MnP₂SnSeS₅, 2D sheet | r²SCAN (remark: doubtful: it includes the strain energy of another functional's geometry) | mixing enthalpy ΔH_mix with respect to MnP₂SnS₆ and MnP₂SnSe₆ in the same 2D structure 0.392 meV per atom